Computed values

ordered Be4CuMg0.5Cd0.5 (space group P-4m2), superlattice, 2/2 stacking / PBE / crystallographic density Dx 4.486 g cm⁻³ / mean nearest-neighbor separation 2.318 Å / length of lattice vector a 4.432 Å / cell length c 12.66 Å / mean interatomic distance between cadmium and its 16 nearest neighbouring atoms 2.649 Å / mean interatomic distance between magnesium and its 16 nearest neighbouring atoms 2.627 Å
vacancy-ordered double perovskite cesium hexabromostannate / r2SCAN / crystallographic density Dx 4.336 g cm⁻³ / mean nearest-neighbor separation 2.909 Å / length of lattice vector a 10.98 Å / mean nearest-neighbor distance dNN(Br) 2.630 Å [measured: a = 10.79 Å (J1_1 (K2PtCl6 type), diffraction)]
intermetallic La6LuSc (space group Pmm2), superlattice, 1/1 stacking / r2SCAN / crystallographic density Dx 6.234 g cm⁻³ / mean nearest-neighbor separation 3.534 Å / length of lattice vector a 3.745 Å / b 11.79 Å / cell length c 6.354 Å / mean interatomic distance between scandium and its 12 nearest neighbouring atoms 3.635 Å
intermetallic HfTiPdZn (space group P4mm), superlattice, 3/3 stacking / PBEsol / crystallographic density Dx 10.15 g cm⁻³ / mean nearest-neighbor separation 2.754 Å / length of lattice vector a 3.272 Å / cell length c 18.24 Å / mean interatomic distance between titanium and its 14 nearest neighbouring atoms 2.901 Å / mean interatomic distance between hafnium and its 14 nearest neighbouring atoms 3.003 Å
intermetallic MnFeCo4Ni2 (space group P3m1), superlattice, 2/2 stacking / PBEsol / crystallographic density Dx 9.266 g cm⁻³ / mean nearest-neighbor separation 2.419 Å / length of lattice vector a 2.453 Å / cell length c 31.90 Å / mean interatomic distance between iron and its 12 nearest neighbouring atoms 2.473 Å / mean interatomic distance between manganese and its 12 nearest neighbouring atoms 2.431 Å
ordered Sn0.5Ge0.5Te0.25S0.25Se0.5 (space group Pm), superlattice, 3/3 stacking / rev-vdW-DF2 / crystallographic density Dx 5.591 g cm⁻³ / mean nearest-neighbor separation 2.671 Å / length of lattice vector a 4.542 Å / b 4.049 Å / cell length c 33.92 Å / conventional unit cell angle β 90.08 deg
Ca1 O6 Re1 Sc1 Sr1 (space group R-3m), superlattice, 2/2 stacking / PBEsol / crystallographic density Dx 6.062 g cm⁻³ / mean nearest-neighbor separation 2.102 Å / length of lattice vector a 5.602 Å / cell length c 27.51 Å / mean interatomic distance between strontium and its 12 nearest neighbouring atoms 2.813 Å / mean interatomic distance between calcium and its 12 nearest neighbouring atoms 2.795 Å
ordered Na2Si0.5Ge0.5O3 (space group Cm), superlattice, 2/2 stacking / LDA / crystallographic density Dx 3.126 g cm⁻³ / mean nearest-neighbor separation 1.864 Å / length of lattice vector a 6.078 Å / b 10.56 Å / cell length c 9.551 Å / conventional unit cell angle β 90.01 deg
Sc2ZrAs2Se2 (space group Pmmm) / PBEsol / crystallographic density Dx 5.299 g cm⁻³ / mean nearest-neighbor separation 2.669 Å / length of lattice vector a 5.335 Å / b 5.353 Å / cell length c 5.365 Å / mean interatomic distance between selenium and its 4 nearest neighbouring atoms 2.676 Å
LiAgTa2O6 (lithium silver tantalum oxide) (space group R-3), superlattice, 2/2 stacking / PBEsol / crystallographic density Dx 8.372 g cm⁻³ / mean nearest-neighbor separation 2.023 Å / length of lattice vector a 5.339 Å / cell length c 27.61 Å / mean interatomic distance between silver and its 3 nearest neighbouring atoms 2.284 Å / mean interatomic distance between lithium and its 3 nearest neighbouring atoms 2.124 Å
I4 S2 Sb4 Se1 Te1 (space group Pm), superlattice, 1/1 stacking / PBE+D3(BJ) / crystallographic density Dx 5.694 g cm⁻³ / mean nearest-neighbor separation 2.794 Å / length of lattice vector a 8.669 Å / b 4.110 Å / cell length c 10.36 Å / conventional unit cell angle β 90.87 deg
ε-tricobalt nitride / PBEsol / crystallographic density Dx 8.588 g cm⁻³ / mean nearest-neighbor separation 1.848 Å / length of lattice vector a 4.464 Å / cell length c 4.275 Å / mean interatomic distance between cobalt and its 2 nearest neighbouring atoms 1.848 Å [measured: Co3N (hexagonal close-packed): density 7.92 g/cm³]
Ta3Sb (space group Pm-3n) / LDA / crystallographic density Dx 15.58 g cm⁻³ / mean nearest-neighbor separation 2.684 Å / length of lattice vector a 5.213 Å / mean interatomic distance between antimony and its 12 nearest neighbouring atoms 2.914 Å [measured: a = 5.259 Å (A15)]
NbMoS4 (niobium molybdenum sulfide) (space group P-6m2) / PBE+D3(BJ) / crystallographic density Dx 4.898 g cm⁻³ / mean nearest-neighbor separation 2.432 Å / length of lattice vector a 3.223 Å / cell length c 11.95 Å / mean interatomic distance between sulfur and its 3 nearest neighbouring atoms 2.432 Å
As1 Ca4 O1 P1 (space group I4mm), superlattice, 1/1 stacking / PBEsol / crystallographic density Dx 3.084 g cm⁻³ / mean nearest-neighbor separation 2.533 Å / length of lattice vector a 4.481 Å / cell length c 15.14 Å / mean interatomic distance between phosphorus and its 9 nearest neighbouring atoms 3.085 Å / mean interatomic distance between arsenic and its 9 nearest neighbouring atoms 3.124 Å
ordered CaMgAsI0.5Br0.5 (space group Pmm2), superlattice, 1/1 stacking / PBEsol / crystallographic density Dx 2.975 g cm⁻³ / mean nearest-neighbor separation 2.695 Å / length of lattice vector a 4.542 Å / b 4.715 Å / cell length c 12.65 Å / mean interatomic distance between iodine and its 4 nearest neighbouring atoms 3.097 Å
magnesium metastannate (MgSnO3) (space group R3m) / PBEsol / crystallographic density Dx 5.392 g cm⁻³ / mean nearest-neighbor separation 2.038 Å / length of lattice vector a 3.426 Å / cell length c 17.36 Å / mean interatomic distance between magnesium and its 5 nearest neighbouring atoms 2.033 Å
ordered TaWGe0.5Si3.5 (space group Pm), superlattice, 2/2 stacking / r2SCAN / crystallographic density Dx 9.762 g cm⁻³ / mean nearest-neighbor separation 2.629 Å / length of lattice vector a 8.001 Å / b 4.613 Å / cell length c 9.206 Å / conventional unit cell angle β 90.01 deg
ordered Ga0.5Al0.5As0.5P0.5 (space group R3m), superlattice, 2/2 stacking / PBE / crystallographic density Dx 3.786 g cm⁻³ / mean nearest-neighbor separation 2.419 Å / length of lattice vector a 3.976 Å / cell length c 38.94 Å / mean interatomic distance between arsenic and its 4 nearest neighbouring atoms 2.461 Å / mean interatomic distance between phosphorus and its 4 nearest neighbouring atoms 2.409 Å
Zn2AlInP2S2 (space group R3m), 2 + 2 superlattice / PBEsol / crystallographic density Dx 3.911 g cm⁻³ / mean nearest-neighbor separation 2.347 Å / length of lattice vector a 3.919 Å / cell length c 76.35 Å / mean interatomic distance between indium and its 4 nearest neighbouring atoms 2.471 Å / mean interatomic distance between aluminum and its 4 nearest neighbouring atoms 2.357 Å
ordered Zr0.5Ti0.5 (space group P-3m1), superlattice, 2/2 stacking / PBEsol / crystallographic density Dx 5.906 g cm⁻³ / mean nearest-neighbor separation 2.905 Å / length of lattice vector a 3.037 Å / cell length c 9.790 Å / mean interatomic distance between zirconium and its 12 nearest neighbouring atoms 3.079 Å / mean interatomic distance between titanium and its 12 nearest neighbouring atoms 2.971 Å
ordered Cd0.5Hg0.5S0.75Se0.25 (space group Amm2), superlattice, 1/1 stacking / PBE / crystallographic density Dx 6.054 g cm⁻³ / mean nearest-neighbor separation 2.596 Å / length of lattice vector a 4.267 Å / b 8.550 Å / cell length c 12.05 Å / mean interatomic distance between cadmium and its 4 nearest neighbouring atoms 2.601 Å
Ag2InSn (space group P2/c), 2 + 2 superlattice / PBEsol / crystallographic density Dx 9.043 g cm⁻³ / mean nearest-neighbor separation 2.906 Å / length of lattice vector a 4.855 Å / b 6.590 Å / cell length c 5.591 Å / conventional unit cell angle β 112.7 deg
LiScSeS (space group P3m1), 4 + 4 superlattice / PBEsol / crystallographic density Dx 3.069 g cm⁻³ / mean nearest-neighbor separation 2.513 Å / length of lattice vector a 4.458 Å / cell length c 20.49 Å / mean interatomic distance between sulfur and its 5 nearest neighbouring atoms 2.537 Å / mean interatomic distance between selenium and its 5 nearest neighbouring atoms 2.601 Å